With PET-OMat-S (machine-learned potential), we obtain for monoclinic Zr₃Pt₆Fe₂Co (C2/m) a Hill-averaged shear modulus GH of 95.93 GPa, a VRH Young's modulus of 243.1 GPa, an isotropic Poisson ratio (VRH) of 0.267, a speed of sound (longitudinal, polycrystalline) of 4.586 km/s, an isotropic aggregate VS of 2.584 km/s and a Debye temperature from elastic constants of 342.9 K. With MACE-MPA-0 (machine-learned potential), we obtain for orthorhombic Mg₂Ni₄AsP₃ (Amm2) (sheared by +5.4% between the [100] and [001] axes) an E_strained − E_unstrained of 0.725 meV atom⁻¹ and a shear stress component of 0.441 GPa. With LDA, we obtain for trigonal WTa₂S₅Te (P3m1) a volume per atom of 18.5 Å³/atom. Calculations on monoclinic WAlS₄ (C2/m) with HSE06 yield a computed energy gap of 0.56 eV.